crystal; space group; case; method; remark; highest-frequency Γ mode without LO–TO splitting [cm⁻¹]
Al5Ga2As2Sb5; R3m; -; PET-OMat-S (machine-learned potential); without LO-TO splitting; 348
Zn3Be2SSe4; R3m; -; r2SCAN; without LO-TO splitting; 549
MgP2O6; P-31m; lattice parameters set to MgAs2O6 values; PBEsol; without LO-TO splitting; 785
Cu5Sc; P6/mmm; -; HSE06; without LO-TO splitting; 296
ZrBaSi2O7; C2; -; r²SCAN+D3(BJ); without LO-TO splitting; 982
CoWGe; P63mc; -; HSE06; without LO-TO splitting; 280
SnGdN; P4/nmm; at a pressure of 0.5 GPa; MACE-MPA-0 (machine-learned potential); without LO-TO splitting; 484
Pd2P; Fm-3m; lattice parameters set to Cu2P values; LDA; without LO-TO splitting; 381
AgMgCa4; P4/mmm; -; MACE-MPA-0 (machine-learned potential); without LO-TO splitting; 179
Mg2AgInSe4; I-42m; -; PET-OMAD-S (machine-learned potential); without LO-TO splitting; 274
K4Cu4SeS3; Imm2; +2.4% biaxial strain in the (010) plane, other dimensions held; HSE06; without LO-TO splitting; 266
Rh7Nb; Fm-3m; -; GFN1-xTB (tight binding); without LO-TO splitting; 222
BCl3; P63/m; at a pressure of 1 GPa; vdW-DF3-opt2; without LO-TO splitting; 903
RhGeO4; Cmmm; +2% uniaxial deformation along [010], cell otherwise fixed; PBEsol; without LO-TO splitting; 752
TiCaF6; R-3; -; PBEsol; without LO-TO splitting; 641
Sn2Li4Se3STe2; P1; -; PBEsol; without LO-TO splitting; 394
KAuO2; Cmcm; -0.75% biaxial strain in the (001) plane; r2SCAN; without LO-TO splitting; 612
ZnLiLa2Si2; P-6m2; -; PBEsol; without LO-TO splitting; 467
In2LaNaCl6; R3; -; PBEsol; without LO-TO splitting; 251
Cd4HgSTe4; R3m; biaxially strained by -0.8% in the (0001) plane; MACE-MPA-0 (machine-learned potential); without LO-TO splitting; 243
SnCu2Cl6; R3; -; rVV10; without LO-TO splitting; 271
Pb3Ge3S2Se2Te2; Cm; lattice parameters set to Sn3Ge3S2Se2Te2 values; PBEsol; without LO-TO splitting; 235
Al3BN4; P-43m; at a pressure of 6 GPa; r²SCAN+D4; without LO-TO splitting; 811
MoNbTe4; P-6m2; -; rVV10; without LO-TO splitting; 257